compound & space group & system & theory & remark & result \\
\hline
Ag₂IrBr₆ & No. 148 & - & r2SCAN+D3(BJ)-ATM & - & DOS within ~0.4 eV of E_F 0.804 states/eV per atom \\
Ni₂AgIn₃ & No. 65 & Zn_{Ag}, sublattice concentration 1/6 & r2SCAN meta-GGA & - & a-axis lattice constant 5.574 angstrom; length of lattice vector b 9.067 angstrom; unit-cell edge length c 4.417 angstrom; average of the 10 shortest interatomic distances from the doping site 2.728 angstrom; volume change per atom -0.669 % \\
CaAu₂GaAl & No. 119 & (100) surface, film 6.2 angstroms in thickness & r2SCAN+SOC & doubtful: it includes the strain energy of another functional's geometry & surface energy σ 1.04 J m⁻² \\
VMo₂ & No. 11 & - & DFT (PBEsol) & - & Θ_D (elastic) 459.6 K \\